DFT results

With HSE06, we obtain for a substitutional C impurity at the O site in corundum-type Ga2O3 (μ_i = μ_i(pure element) for every species) (remark: not checked against measurements) a formation energy for E_F in the middle of the band gap of 6.33 eV, an energetically most favorable charge state, Fermi level halfway between VBM and CBM of 4 e, an energy of formation for net charge +4 with the electron chemical potential at the VBM of -2.95 eV, an energy of formation for net charge +2 with the electron chemical potential at the VBM of 2.27 eV, an energy of formation for net charge -1 with the electron chemical potential at the VBM of 11.09 eV and an energy of formation for net charge -2 with the electron chemical potential at the VBM of 14.95 eV.
With rev-vdW-DF2 with HSE06 band edges, we obtain for Li on Sc's site in ScAl7N8 (Cm) (an ordered alloy, with the pure elements as reservoirs) (remark: not checked against measurements) a formation energy for E_F in the middle of the band gap of 3.89 eV and an energetically most favorable charge state, Fermi level halfway between VBM and CBM of -2 e.
Calculations on a substitutional Gd impurity at the Sb site in BiSbTe3 (#10) (chemically ordered alloy, elemental reservoirs (Δμ_i = 0 for all species)) with rev-vdW-DF2 with HSE06 band edges (remark: an unsure finite-size correction; the guest's 4f shell is frozen; not checked against measurements) yield a formation energy for E_F in the middle of the band gap of -2.96 eV and an energetically most favorable charge state, Fermi level halfway between VBM and CBM of 0.00 e.
Calculations on a substitutional Fe impurity at the Bi site in rhombohedral Bi2Se3 (μ_i = μ_i(pure element) for every species) with r²SCAN+rVV10 with HSE06 band edges (remark: not checked against measurements) yield a formation energy for E_F in the middle of the band gap of 0.74 eV and an energetically most favorable charge state, Fermi level halfway between VBM and CBM of 0.00 e.
Calculations on a substitutional Pb impurity at the Zn site in MgZnO2 (#26) (chemically ordered alloy, elemental reservoirs (Δμ_i = 0 for all species)) with HSE06 (remark: not checked against measurements) yield a formation energy for E_F in the middle of the band gap of 2.54 eV, an energetically most favorable charge state, Fermi level halfway between VBM and CBM of 1 e, an energy of formation for net charge +2 with the electron chemical potential at the VBM of -0.86 eV, an energy of formation for net charge +1 with the electron chemical potential at the VBM of 0.60 eV and an energy of formation for net charge 0 with the electron chemical potential at the VBM of 2.70 eV.
With r²SCAN with HSE06 band edges, we obtain for a substitutional Li impurity at the Dy site in cubic Dy2O3 (substitutional 8a site bonded to 6 O, mean bond length at the site 2.28 Å, atoms exchanged with the pure elemental phases) (remark: the guest's 4f shell is frozen; not checked against measurements) a formation energy for E_F in the middle of the band gap of 6.48 eV and an energetically most favorable charge state, Fermi level halfway between VBM and CBM of -2 e.
With HSE06, we obtain for a substitutional As impurity at the Al site in GaAlSb2 (#115) (chemically ordered alloy, elemental reservoirs (Δμ_i = 0 for all species)) (remark: not checked against measurements) a formation energy for E_F in the middle of the band gap of 1.93 eV, an energetically most favorable charge state, Fermi level halfway between VBM and CBM of 1 e, an energy of formation for net charge +2 with the electron chemical potential at the VBM of 1.16 eV, an energy of formation for net charge +1 with the electron chemical potential at the VBM of 1.38 eV and an energy of formation for net charge 0 with the electron chemical potential at the VBM of 1.99 eV.
Calculations on P at an interstitial site in orthorhombic Sb2Se3 (#62) (μ_i = μ_i(pure element) for every species) with rev-vdW-DF2 with HSE06 band edges (remark: a lower state may be missing; not checked against measurements) yield a formation energy for E_F in the middle of the band gap of 1.07 eV and an energetically most favorable charge state, Fermi level halfway between VBM and CBM of 3 e.
Calculations on Pt at an interstitial site in Al7BN8 (#8) (chemically ordered alloy, elemental reservoirs (Δμ_i = 0 for all species)) with r²SCAN with HSE06 band edges (remark: a lower state may be missing; not checked against measurements) yield a formation energy for E_F in the middle of the band gap of 3.44 eV and an energetically most favorable charge state, Fermi level halfway between VBM and CBM of 0.00 e.
With r²SCAN with HSE06 band edges, we obtain for Pd at an interstitial site in hexagonal InN (μ_i = μ_i(pure element) for every species) (remark: an unsure finite-size correction; a lower state may be missing; not checked against measurements) a formation energy for E_F in the middle of the band gap of 2.81 eV and an energetically most favorable charge state, Fermi level halfway between VBM and CBM of 2 e.
With rev-vdW-DF2 with HSE06 band edges, we obtain for a substitutional Sr impurity at the Ge site in cristobalite-like GeSe2 (#122) (μ_i = μ_i(pure element) for every species) (remark: not converged with the cell's size; not checked against measurements) a formation energy for E_F in the middle of the band gap of -1.36 eV and an energetically most favorable charge state, Fermi level halfway between VBM and CBM of 0.00 e.
With rev-vdW-DF2 with HSE06 band edges, we obtain for Si at an interstitial site in MgAl2O4 spinel (#227) (μ_i = μ_i(pure element) for every species) (remark: a lower state may be missing; the guest may have taken a host atom's site; an unsure finite-size correction; not checked against measurements) a formation energy for E_F in the middle of the band gap of 4.28 eV and an energetically most favorable charge state, Fermi level halfway between VBM and CBM of 4 e.
With r²SCAN+rVV10 with HSE06 band edges, we obtain for a substitutional Sc impurity at the In site in zinc-blende InSb (μ_i = μ_i(pure element) for every species) (remark: an unsure finite-size correction; not checked against measurements) a formation energy for E_F in the middle of the band gap of -0.59 eV and an energetically most favorable charge state, Fermi level halfway between VBM and CBM of 0.00 e.
Calculations on a substitutional Pt impurity at the Mg site in MgZn3Se4 (#215) (chemically ordered alloy, elemental reservoirs (Δμ_i = 0 for all species)) with r²SCAN with HSE06 band edges (remark: not checked against measurements) yield a formation energy for E_F in the middle of the band gap of 4.14 eV and an energetically most favorable charge state, Fermi level halfway between VBM and CBM of 0.00 e.
With r²SCAN with HSE06 band edges, we obtain for a substitutional Sc impurity at the Mg site in MgZn7Se8 (#216) (chemically ordered alloy, elemental reservoirs (Δμ_i = 0 for all species)) (remark: not checked against measurements) a formation energy for E_F in the middle of the band gap of -0.68 eV and an energetically most favorable charge state, Fermi level halfway between VBM and CBM of 1 e.
With r²SCAN with HSE06 band edges, we obtain for a substitutional Ir impurity at the Li site in ferroelectric LiNbO3 (#161) (μ_i = μ_i(pure element) for every species) (remark: not checked against measurements) a formation energy for E_F in the middle of the band gap of 3.35 eV and an energetically most favorable charge state, Fermi level halfway between VBM and CBM of 2 e.
With r²SCAN with HSE06 band edges, we obtain for interstitial W in InAl3As4 (P-43m) (an ordered alloy, with the pure elements as reservoirs) (remark: a lower state may be missing; not checked against measurements) a formation energy for E_F in the middle of the band gap of 4.70 eV and an energetically most favorable charge state, Fermi level halfway between VBM and CBM of 1 e.
Calculations on Ce on Hf's site in HfZrO4 (Cmmm) (with the pure elements as reservoirs) with rev-vdW-DF2 with HSE06 band edges (remark: not checked against measurements) yield a formation energy for E_F in the middle of the band gap of 0.96 eV and an energetically most favorable charge state, Fermi level halfway between VBM and CBM of 0.00 e.
With r²SCAN+rVV10 with HSE06 band edges, we obtain for a substitutional Bi impurity at the Mo site in 3R-MoS2 (μ_i = μ_i(pure element) for every species) (remark: not checked against measurements) a formation energy for E_F in the middle of the band gap of 6.31 eV and an energetically most favorable charge state, Fermi level halfway between VBM and CBM of -1 e.
With HSE06, we obtain for F at an interstitial site in InAl3P4 (#215) (chemically ordered alloy, elemental reservoirs (Δμ_i = 0 for all species)) (remark: a lower state may be missing; not checked against measurements) a formation energy for E_F in the middle of the band gap of -2.51 eV, an energetically most favorable charge state, Fermi level halfway between VBM and CBM of -1 e, an energy of formation for net charge +1 with the electron chemical potential at the VBM of -2.44 eV and an energy of formation for net charge -1 with the electron chemical potential at the VBM of -1.31 eV.
With HSE06, we obtain for Al at an interstitial site in sphalerite-type CdTe (μ_i = μ_i(pure element) for every species) (remark: a lower state may be missing; not checked against measurements) a formation energy for E_F in the middle of the band gap of 1.73 eV, an energetically most favorable charge state, Fermi level halfway between VBM and CBM of 3 e and an energy of formation for net charge +3 with the electron chemical potential at the VBM of -0.63 eV.
With r²SCAN+rVV10 with HSE06 band edges, we obtain for interstitial Ru in rhombohedral Bi2Te3 (R-3m) (in the growth that favours it most, with chemical potentials relative to the elements of -0.34 eV for Ru) (remark: a lower state may be missing; not checked against measurements) a formation energy for E_F in the middle of the band gap of 1.97 eV.
With rev-vdW-DF2 with HSE06 band edges, we obtain for a substitutional Sn impurity at the Al site in Al4Sb3As (#215) (chemically ordered alloy, elemental reservoirs (Δμ_i = 0 for all species)) (remark: not checked against measurements) a formation energy for E_F in the middle of the band gap of 0.86 eV and an energetically most favorable charge state, Fermi level halfway between VBM and CBM of 1 e.
With r²SCAN+rVV10 with HSE06 band edges, we obtain for I on Te's site in Bi3SbTe6 (R-3m) (an ordered alloy, on the 3a site with 6 Bi neighbours at a mean 3.26 Å, with the pure elements as reservoirs) (remark: not checked against measurements) a formation energy for E_F in the middle of the band gap of -0.09 eV and an energetically most favorable charge state, Fermi level halfway between VBM and CBM of 1 e.
With HSE06, we obtain for a substitutional O impurity at the Sb site in Al8SbAs7 (#216) (chemically ordered alloy, elemental reservoirs (Δμ_i = 0 for all species)) (remark: not checked against measurements) a formation energy for E_F in the middle of the band gap of -2.38 eV, an energetically most favorable charge state, Fermi level halfway between VBM and CBM of 1 e, an energy of formation for net charge +1 with the electron chemical potential at the VBM of -3.21 eV, an energy of formation for net charge 0 with the electron chemical potential at the VBM of -2.08 eV and an energy of formation for net charge -1 with the electron chemical potential at the VBM of -0.82 eV.
Calculations on Pb on Al's site in YAl3N4 (Cm) (an ordered alloy, on the 2a site with 4 N neighbours at a mean 1.96 Å, with the pure elements as reservoirs) with rev-vdW-DF2 with HSE06 band edges (remark: not checked against measurements) yield a formation energy for E_F in the middle of the band gap of 4.74 eV and an energetically most favorable charge state, Fermi level halfway between VBM and CBM of 1 e.
Calculations on a substitutional C impurity at the Sb site in Al2SbAs (#115) (chemically ordered alloy, elemental reservoirs (Δμ_i = 0 for all species)) with rev-vdW-DF2 with HSE06 band edges (remark: not checked against measurements) yield a formation energy for E_F in the middle of the band gap of 0.84 eV and an energetically most favorable charge state, Fermi level halfway between VBM and CBM of -1 e.
Calculations on a substitutional Cr impurity at the Ga site in Ga7AlAs8 (#216) (atomically ordered alloy, substitution at the 4a Wyckoff site, 4 neighbouring As atoms, average site–As distance 2.46 Å, atoms exchanged with the pure elements) with r²SCAN with HSE06 band edges (remark: not checked against measurements) yield a formation energy for E_F in the middle of the band gap of 1.55 eV and an energetically most favorable charge state, Fermi level halfway between VBM and CBM of 0.00 e.
Calculations on a substitutional Be impurity at the Y site in YAG (Y3Al5O12) (#230) (μ_i = μ_i(pure element) for every species) with HSE06 (remark: a hybrid suits this metal reservoir poorly; not checked against measurements) yield a formation energy for E_F in the middle of the band gap of 5.80 eV, an energetically most favorable charge state, Fermi level halfway between VBM and CBM of -1 e, an energy of formation for net charge 0 with the electron chemical potential at the VBM of 7.63 eV and an energy of formation for net charge -1 with the electron chemical potential at the VBM of 8.94 eV.
With rev-vdW-DF2 with HSE06 band edges, we obtain for a substitutional Cd impurity at the C site in Si2CN4 (#41) (μ_i = μ_i(pure element) for every species) (remark: not converged with the cell's size; not checked against measurements) a formation energy for E_F in the middle of the band gap of 3.07 eV and an energetically most favorable charge state, Fermi level halfway between VBM and CBM of 0.00 e.
With rev-vdW-DF2 with HSE06 band edges, we obtain for Ba on Si's site in HfSiO4 (I41/amd) (with the pure elements as reservoirs) (remark: not converged with the cell's size; not checked against measurements) a formation energy for E_F in the middle of the band gap of 8.31 eV and an energetically most favorable charge state, Fermi level halfway between VBM and CBM of -2 e.
With HSE06, we obtain for P on O's site in B-Ta2O5 (C2/c) (on the 8f site with 2 Ta neighbours at a mean 1.92 Å, with the pure elements as reservoirs) (remark: a lower state may be missing; an unsure finite-size correction; not checked against measurements) a formation energy for E_F in the middle of the band gap of 0.73 eV.